Calculated properties

r²SCAN predicts that ScIr2 in contact with ZnTe(001) has an energy per unit interface area of 0.44 J m-2.

r2SCAN+rVV10 with HSE06 band edges gives Ba(110)/fluorite-structured BaF2(111) an electron barrier height of 1.10 eV.

HSE06+SOC gives the In0.625Al0.375As0.6875Sb0.3125/Al0.4375Ga0.5625Sb heterojunction on InAs(001) a conduction band lineup (Al0.4375Ga0.5625Sb measured from In0.625Al0.375As0.6875Sb0.3125) of 0.678 eV, a valence band lineup (In0.625Al0.375As0.6875Sb0.3125 measured from Al0.4375Ga0.5625Sb) of -0.332 eV, a calculated bandgap of In0.625Al0.375As0.6875Sb0.3125 of 0.767 eV and a calculated bandgap of Al0.4375Ga0.5625Sb of 1.113 eV.

HSE06+SOC gives the Zn0.625Cd0.375S0.625Se0.3125Te0.0625/ZnSe heterojunction on ZnSe(110) a conduction band lineup (ZnSe measured from Zn0.625Cd0.375S0.625Se0.3125Te0.0625) of 0.285 eV, a valence band lineup (Zn0.625Cd0.375S0.625Se0.3125Te0.0625 measured from ZnSe) of -0.148 eV, a calculated bandgap of Zn0.625Cd0.375S0.625Se0.3125Te0.0625 of 2.186 eV and a calculated bandgap of ZnSe of 2.323 eV.